Compound & Space group & System & Functional & Remark & Result \\
\hline
Sc2ZrPdCu2Al3 & Amm2 & - & HSE06 & doubtful: it relaxed to a cell whose proportions differ from the given one's by over 8% & density of states within about 0.2 eV of the Fermi energy 0.373 states/eV per atom \\
In4NP3 & Amm2 & - & HSE12+SOC & - & volume per atom 22.7 Å^3/atom \\
Zr2InC & R3m & - & r2SCAN+rVV10 & - & volume per atom 18.2 Å^3/atom \\
Ba4SrAu2S7O & Cm & +1.5% biaxial strain in the (100) plane & HSE06 & - & unit-cell edge length a 12.73 Å; unit cell dimension b 9.796 Å; lattice constant c 8.235 Å; D_calc 5.226 g/cm³; average distance from each atom to its closest neighbor 2.495 Å; shortest Ba–neighbor distance in the first coordination shell 2.518 Å \\